First-principles data

1. SnSbO2Cl (space group Cmcm): PBEsol speed of sound (shear waves, polycrystal) 2.224 km/s, ΘD (elastic) 284.6 K
2. InAl3AsP3 (space group Pmm2): PET-OMat-S (machine-learned potential) speed of sound (shear waves, polycrystal) 3.492 km/s, ΘD (elastic) 407.9 K
3. ZnCd3SSeTe2 (space group Pm): Stillinger-Weber (force field) speed of sound (shear waves, polycrystal) 2.137 km/s, ΘD (elastic) 232.3 K
4. ZrTi2Pt9 (space group P-3m1): MACE-MPA-0 (machine-learned potential) speed of sound (shear waves, polycrystal) 2.468 km/s, ΘD (elastic) 327.9 K
5. W2Mo4AlGa (space group Pmmm): PET-OMAD-S (machine-learned potential) speed of sound (shear waves, polycrystal) 3.293 km/s, ΘD (elastic) 442.9 K
6. AgAs2 (space group P21/c): PBEsol speed of sound (shear waves, polycrystal) 1.824 km/s, ΘD (elastic) 217.2 K
7. Cs2In2As2O (space group C2/m): PBEsol speed of sound (shear waves, polycrystal) 1.771 km/s, ΘD (elastic) 190.2 K
8. Sr2YScAu4Zn4 (space group C2/m): SevenNet-l3i5 (machine-learned potential) speed of sound (shear waves, polycrystal) 1.369 km/s, ΘD (elastic) 161.8 K
9. CuAgGa4As2Te4 (space group C222): PET-OMAD-S+D3(BJ) (machine-learned potential) speed of sound (shear waves, polycrystal) 2.000 km/s, ΘD (elastic) 226.6 K
10. Y4Co4InGa (space group C2): MACE-MPA-0 (machine-learned potential) speed of sound (shear waves, polycrystal) 2.352 km/s, ΘD (elastic) 291.6 K
11. Hf6Co4Cu5Au (space group Amm2): PET-OMat-S (machine-learned potential) speed of sound (shear waves, polycrystal) 2.057 km/s, ΘD (elastic) 274.4 K
12. BaSr3In4P4 (space group I4mm): PET-MAD-S 1.6 (machine-learned potential) speed of sound (shear waves, polycrystal) 2.190 km/s, ΘD (elastic) 232.4 K
13. CdHgSSe (space group Cm): Stillinger-Weber (force field) speed of sound (shear waves, polycrystal) 2.045 km/s, ΘD (elastic) 228.3 K
14. Ta3NbB4 (space group Pm-3m): PBEsol speed of sound (shear waves, polycrystal) 3.814 km/s, ΘD (elastic) 551.1 K
15. Sc6RuIr4 (space group Immm): MACE-MPA-0 (machine-learned potential) speed of sound (shear waves, polycrystal) 2.513 km/s, ΘD (elastic) 319.0 K
16. Li6TaNbO8 (space group Pm): PBEsol speed of sound (shear waves, polycrystal) 2.330 km/s, ΘD (elastic) 347.9 K